## orthorhombic Nb5In [Cmmm]
DFT-r2SCAN results
formation energy: 0.0 eV per atom